{"compound": "the aqueous cleavage of the Ge-O bond of Ge(GeH3)3-OH (a cluster model of germanium) by OH⁻", "system": "3 further explicit waters, etchant at 1 mol/L, associative path", "method": "ωB97M-V/SMD//B3LYP-D4", "remark": "this method missed its lab check; rough, as its top isn't a saddle", "Δ‡G at 25 °C (greatest increase from the reactants or any preceding local minimum) [kJ mol⁻¹]": 36.6, "base-10 logarithm of the per-bond Eyring rate in s⁻¹ at 25 °C and an etchant concentration of 1 mol L⁻¹": 6.4, "base-10 logarithm of the second-order rate constant per bond in L/(mol·s) from the Eyring equation at 25 °C and infinite dilution": 6.4}
{"compound": "3-atom niobium nucleus on the clean NiAl(110) surface", "system": "prior to any reaction with the substrate", "method": "r2SCAN+rVV10", "remark": "this method missed its lab check", "E(heaped or upright) − E(flat-lying) [eV]": 2.02}
{"compound": "lone Pb atom on a substrate-free pristine 1T-PtS2 single layer", "method": "HSE06+rVV10 on r2SCAN+rVV10 geometries", "remark": "not checked against measurements", "activation energy for penetration of the sheet from the site where it lands [eV]": 3.65}
{"compound": "the reaction MoCp2Cl2(g) + 6 H2(g) → Mo(s) + 5 C2H4(g) + 2 HCl(g)", "method": "optB88-vdW//rev-vdW-DF2", "remark": "this method missed its lab check, putting depositions too far uphill", "reaction energy from total electronic energies [eV]": 0.96, "reaction Gibbs energy at 200 °C with all gaseous species at partial pressures of 1 bar [eV]": 0.57, "reaction Gibbs energy at 300 °C with all gaseous species at partial pressures of 1 bar [eV]": 0.36, "reaction Gibbs energy at 400 °C with all gaseous species at partial pressures of 1 bar [eV]": 0.17}
{"compound": "diamond(001)-2×1, otherwise covered with H", "system": "reaction NH2* → NH2(g) (desorption of a radical) at a surface C atom, neighbouring C capped by H, 1.01 nm² simulation cell", "method": "RPBE//r2SCAN+rVV10", "remark": "not checked against measurements", "energy of desorption [eV]": 3.42}
{"compound": "monoclinic HfO2(-111) with a hydroxylated surface of 2.3 μ1-OH and 2.3 bridging OH per nm², in which 3.1 OH per nm² were replaced by F", "system": "recoil ejection of Hf from the surface, kick along the outward normal to the Hf atom, which has 6 Hf-O and 1 Hf-F bonds to the surface and lies 2.01 Å below the highest atom, 1.31 nm² cell at 0 K, one trajectory after a recoil of 24.01 eV, the departing fragment being the kicked atoms with any ligands that hung on them, less any that have broken away", "method": "r2SCAN molecular dynamics", "perpendicular kinetic energy of the ejecting fragment, t = 10.3 fs [eV]": 22.09, "perpendicular kinetic energy of the ejecting fragment, t = 20.8 fs [eV]": 18.36, "perpendicular kinetic energy of the ejecting fragment, t = 32.8 fs [eV]": 14.27, "perpendicular kinetic energy of the ejecting fragment, t = 46.3 fs [eV]": 10.23, "perpendicular kinetic energy of the ejecting fragment, t = 64.3 fs [eV]": 6.11, "perpendicular kinetic energy of the ejecting fragment, t = 86.8 fs [eV]": 2.74}
{"compound": "HfB2", "space_group": "P6/mmm", "system": "AlB2-type structure, in shear on (0001) along [2-1-10], other stresses relaxed", "method": "RPBE", "remark": "the same calculation in r2SCAN missed its lab check", "ideal shear strength τ_max (first peak of true stress vs. strain) [GPa]": 40.0}
{"compound": "gaseous ZnCl(OAc)", "system": "name: (acetato)chlorozinc", "method": "binary-encounter-Bethe (BEB) theory on G0W0 levels//ωB97X-D3(BJ)", "remark": "not checked against measurements", "rate coefficient for ionization by electron impact (Maxwell–Boltzmann distribution, k_BT_e = 2 eV) [m³/s]": 1.7e-16, "rate coefficient for ionization by electron impact (Maxwell–Boltzmann distribution, k_BT_e = 3 eV) [m³/s]": 1.7e-15, "rate coefficient for ionization by electron impact (Maxwell–Boltzmann distribution, k_BT_e = 5 eV) [m³/s]": 1.3e-14, "rate coefficient for ionization by electron impact (Maxwell–Boltzmann distribution, k_BT_e = 10 eV) [m³/s]": 7.8e-14}